Computed values

1. Cu4BaAs2(10-10) surface in R-3m, 6.0 Å film: MS-PBEl (remark: doubtful: it includes the strain energy of another functional's geometry) γ_surf 0.73 J m-2
2. Pd7Ir in Fm-3m, neutral missing Ir atom (VIr), 32-atom cell, Ir-rich: r2SCAN+SOC E_form 1.05 eV
3. SbVO4 in I4_1md, neutral missing Sb atom (Va_Sb), 24-atom cell, from the pure elements: HSE06 (remark: doubtful: it includes the strain energy of another functional's geometry) E_form 6.05 eV
4. Cs4PtO4 in I4/m: PBEsol electronic DOS in a window of about ±0.2 eV centered on the Fermi energy 1.083 states/eV per atom, G_VRH 7.65 GPa, aggregate Young's modulus Y (VRH) 20.68 GPa, C11 38.95 GPa, C12 13.29 GPa, C13 15.61 GPa
5. Al6Ga3Ag2 in R-3m, neutral Ga on the Ag site (GaAg), 44-atom cell: r2SCAN electronic DOS in a window of about ±0.4 eV centered on the Fermi energy 0.316 states/eV per atom
6. GaZn2Ag in P4/mmm: MACE-MPA-0 (machine-learned potential) heat of formation -0.01 eV atom⁻¹
7. CuIr3La4 in Pmm2, neutral La on the Ir site (LaIr) (site 1 of 3), 32-atom cell: r2SCAN average outward displacement of the defect's nearest neighbors 0.197 Å, largest displacement magnitude among host-lattice atoms 0.372 Å
8. ordered In0.5Al0.5As0.5Sb0.5 in P-4m2, neutral Sb on the Al site (SbAl), 32-atom cell, from the pure elements: PET-OMat-S (machine-learned potential) E_form 1.45 eV
9. Bi2Rh3S2 in R-3m, neutral missing Bi atom (VBi) (6-fold site), 28-atom cell, from the pure elements: r2SCAN-L (remark: doubtful: it includes the strain energy of another functional's geometry) E_form 1.54 eV
10. Sn5S6(110) surface in C2/m, 11.8 Å film: PBEsol (remark: doubtful: the cells may differ in a second way, such as a distortion that only some of them made, so their differences needn't come from the stated change) E_vac − E_VBM 4.91 eV
11. ordered Cd0.4Zn0.6S0.8Se0.2 in I-4m2: MACE-MPA-0 (machine-learned potential) wavenumber of the lowest-lying optical phonon at the Brillouin zone centre (negative if imaginary) 45.00 1/cm
12. SnTiZrS6 in P3m1, neutral H at an interstitial site (H_i), 36-atom cell: r2SCAN+D3(BJ) (remark: doubtful: the moment doesn't fit the electron count, so bands are partly filled on this k-mesh) total spin moment ms of the cell 0.572 Bohr magnetons, maximum local spin moment 0.100 Bohr magnetons
13. InSiTe3 in P-31m, Ru-for-In substitution (RuIn), 1 in 6: r2SCAN+rVV10 unit-cell parameter a 7.026 Å, cell parameter along the c axis 7.160 Å, mean dopant-site bond length (CN = 6) 2.715 Å, ΔV_atom/V_atom -2.502 %
14. Al2SbBi(110) surface in I-42d, 13.3 Å film: HSE06 γ_surf 0.54 J m-2
15. RbK3Cu2As2 in Pm, neutral Rb vacancy, 32-atom cell: r2SCAN+D4 (remark: doubtful: the moment doesn't fit the electron count, so bands are partly filled on this k-mesh) calculated widest band gap in the vicinity of the Fermi level 1.299 eV, calculated HOMO-LUMO gap 0.000 eV
16. CrCoMgS4 in Imma, Al-for-Cr substitution (AlCr), 1 in 4: r2SCAN+rVV10 substitutional energy -0.60 eV
17. ZnLa3N(11-20) surface in R-3c, 7.0 Å film: HSE06 work function φ 2.25 eV
18. V2ScBaO8 in P-3m1, neutral missing O atom (Va_O) (1-fold site), 36-atom cell, from the pure elements: BLYP (remark: doubtful: it includes the strain energy of another functional's geometry) E_form -0.84 eV
19. RuCaBN in P4/nmm: PET-OMAD-S (machine-learned potential) heat of formation -0.76 eV atom⁻¹
20. Cu3Ag2 in R-3m: EAM (force field) G_VRH 47.76 GPa, aggregate Young's modulus Y (VRH) 128.9 GPa, C11 244.4 GPa, C12 118.3 GPa, C13 90.64 GPa, C33 204.6 GPa
21. ordered In0.8Al0.2P0.4Sb0.6(010) surface in Cm, 6.5 Å film: r2SCAN γ_surf 0.56 J m-2
22. GaInSe3 in C2/m, freestanding sheet, 1 layer: r2SCAN+D3(BJ) mean distance to the closest neighbouring atom 2.469 Å, out-of-plane distance between the outermost atoms 8.522 Å, unit-cell parameter a 3.836 Å, b-axis length 13.24 Å
23. NpBr3(0001) surface in P6_3/m, 6.5 Å film: HISS net spin moment 1.00 μ_B/atom
24. ordered Ba0.5Sr0.5PtAl6 in I4/mmm: r2SCAN crystallographic density Dx 4.807 g/cm^3, mean distance to the closest neighbouring atom 2.687 Å, unit-cell parameter a 6.171 Å, cell parameter along the c axis 17.03 Å, avg. distance from Ba to its 16 NNs 3.485 Å, avg. distance from Sr to its 16 NNs 3.483 Å
25. SrPdAuSi2 in I-4m2: r2SCAN+rVV10 (remark: doubtful: it includes the strain energy of another functional's geometry) heat of formation -0.65 eV atom⁻¹
26. Ti3Nb in Amm2, (010) surface, 6.3 Å film: vdW-DF-cx work function φ 2.81 eV
27. ordered Hg0.5Zn0.5S0.5Se0.5(010) surface in Pm, 6.0 Å film: HSE06 γ_surf 0.24 J m-2
28. KP2BiS6 in P2_1, neutral missing Bi atom (VBi), 40-atom cell, from the pure elements: HSE06 E_form 3.72 eV
29. Pt4RhV5(110) surface in P4/mmm, 3.8 Å film: PBEsol+DMFT calculated VBM–CBM gap 0.00 eV
30. Bi2MgTe4, Sn-for-Bi substitution (SnBi) in a sheet, 1 in 8: HSE06 (remark: doubtful: it includes the strain energy of another functional's geometry) substitutional energy 0.43 eV
31. La2Pt3InGe4 in P-4m2, neutral Ge-on-Pt antisite (5-fold site), 30-atom cell: r2SCAN average outward displacement of the defect's nearest neighbors 0.093 Å, largest displacement magnitude among host-lattice atoms 0.213 Å
32. IrBaO5(010) surface in P-1, 11.6 Å film: PBEsol work function φ 5.08 eV